With r2SCAN, we obtain for orthorhombic CsSeO2F (#62) a theoretical density of 4.29 g/cm3 and an energy of cohesion of 3.63 eV per atom.
Calculations on Lu2ZnO4 (Fd-3m) with r2SCAN yield a theoretical density of 8.48 g/cm3, an energy relative to competing phases of 140 meV per atom and an energy of cohesion of 6.16 eV per atom.